Computed values

| crystal | space group | case | functional | remark | result |
|---|---|---|---|---|---|
| Na3Ta12O31 | Pm | - | DFT (r2SCAN) | - | net moment 0.00 μB per atom |
| Li<sub>2</sub>NiF<sub>4</sub> | Imma, orthorhombic | (101) surface plane | r2SCAN+U | may be polar | surface energy 1.00 J/m² |
| Pr<sub>4</sub>Pt<sub>3</sub>Te | P6<sub>3</sub>/mmc, hexagonal | - | Meep, on r2SCAN+rVV10 | - | wire-grid extinction ratio at 365 nm 37.5 dB; wire-grid transmittance at 365 nm 63 % |
| Ca7Ge3N2 | C2/m | - | hybrid DFT (HSE06) | - | calculated band gap 0.00 eV |
| Hf<sub>6</sub>RePb<sub>2</sub> | P-62m, hexagonal | (11-20) surface plane | r2SCAN+rVV10 | - | surface energy 1.74 J/m² |
| GdBO3 | C2/c | (31-1) surface | DFT (r2SCAN) | - | surface energy 0.88 J/m² |
| ScGa<sub>2</sub> | Imma, orthorhombic | - | DFT (r2SCAN) | - | density 5.77 g/cm³; energy above competing phases -17 meV/atom; cohesive energy 3.86 eV/atom; states at Fermi level 0.51 per eV per atom |
| hexagonal BaTiO<sub>3</sub> | - | - | r2SCANh | - | net moment 0.00 μB per atom |
| Li<sub>2</sub>SnTeO<sub>6</sub> | Pnn2, orthorhombic | - | HSEsol | - | energy of formation -1.69 eV per atom |
| Fe<sub>2</sub>CoAl | P4/nmm, tetragonal | (001) surface plane | DFT (r2SCAN) | - | surface energy 2.28 J/m² |
| ZnV<sub>3</sub>O<sub>8</sub> | Iba2, orthorhombic | - | r2SCAN+U | the magnetic order is undecided | largest atomic moment 0.70 μB; magnetisation 0.08 T; lead of parallel spins over the best other order 0.0 meV per magnetic atom |
| YNiGeSi | Cmcm, orthorhombic | - | r2SCAN, from the optical spectrum | - | plasma energy of the free electrons 4.73 eV |
| Mg<sub>2</sub>InAsN<sub>4</sub> | Pmn2<sub>1</sub>, orthorhombic | (110) surface plane | DFT (r2SCAN) | - | surface energy 1.49 J/m² |
| Ba<sub>8</sub>Rh<sub>2</sub>H | C2/m, monoclinic | - | Meep, on r2SCAN+rVV10 | - | wire-grid extinction ratio at 248 nm 3.6 dB; wire-grid transmittance at 248 nm 25 % |
| Na<sub>2</sub>CdTeS | P3m1, trigonal | - | DFT (r2SCAN) | - | bulk modulus 28 GPa |
| langbeinite-type Rb<sub>2</sub>Ca<sub>2</sub>Be<sub>3</sub>F<sub>12</sub> | - | - | DFT (r2SCAN) | - | volume 15.2 Å³ per atom |
| AuInS2 | P63/mmc | - | Boltzmann equation in r2SCAN | - | share of the lattice thermal conductivity that is tunnelling between modes at 300 K by the Boltzmann equation in r2SCAN 1.40 %; ratio of the best direction's lattice thermal conductivity to the worst's at 300 K by the Boltzmann equation in r2SCAN 2.34; lattice thermal conductivity in its worst direction at 300 K by the Boltzmann equation in r2SCAN 5.58 W/(m K); mean width of the phonons, as a share of their frequency, at 300 K by the Boltzmann equation in r2SCAN 1.72 %; mean lattice thermal conductivity in r2SCAN at 300 K 8.08 W/(m K) |
| Rb<sub>2</sub>CuSb | Cmcm, orthorhombic | - | r2SCAN+rVV10 | - | density 4.20 g/cm³; energy above competing phases 37 meV/atom; cohesive energy 2.52 eV/atom |
| Fe5O(PO4)3 | P21/m | - | Meep, on r2SCAN+U with the gap of HSE06 | - | wire-grid extinction ratio at 193 nm 6.5 dB; wire-grid transmittance at 193 nm 64 % |
| InAlS<sub>3</sub> | P6<sub>1</sub>, hexagonal | - | r2SCAN+rVV10 with independent particles and HSE06's gap, where absorption reaches 1 per μm | by direct transitions alone, 0.16 eV above the indirect gap | photon energy at which absorption reaches 1 per μm 3.64 eV |
| β-Mn-type Mo<sub>3</sub>Re<sub>2</sub>C | - | (210) surface plane | DFT (r2SCAN) | - | surface energy 2.92 J/m² |
| TlBi<sub>25</sub>O<sub>39</sub> | P1, triclinic | - | r2SCAN+rVV10 | - | density 9.49 g/cm³; energy above competing phases 9 meV/atom; cohesive energy 4.04 eV/atom |
| AgMg<sub>2</sub>GaSe<sub>4</sub> | I-42m, tetragonal | - | phonons at Γ and the response to a field (r2SCAN+rVV10) | - | static permittivity, as AMSET was given it 7.9; polar phonon's effective energy 34 meV |
| ZrTa<sub>2</sub>C<sub>3</sub> | P-3m1, trigonal | (10-12) surface plane | DFT (PBEsol) | - | work function 3.52 eV |